- Ba2UCu2S5 (space group C2/m), neutral vacant Cu site (VCu), 30-site supercell: HISS calculated energy gap between occupied and unoccupied states 0.443 eV, net spin magnetisation per cell 5 Bohr magnetons, largest local spin magnetic moment μ_spin 1.835 Bohr magnetons
- CsBF4 (space group Pnma), (010) surface, 8.7 Å film: PET-MAD-S 1.6+D3(BJ) (machine-learned potential) surface formation energy 0.25 J/m^2
- ordered Ga0.5Al0.5P0.25Sb0.25As0.5 (space group Pm): GAM atomic volume 24.9 Å³/atom
- HgI2Cl (space group P1), Te substituting for I (TeI) (site 3 of 4), site fraction 1/16: r2SCAN+D3(BJ) substitution energy E_sub 1.32 eV